Calculations on BiCs₂H in I4mm with r2SCAN yield a calculated band gap of 0.97 eV.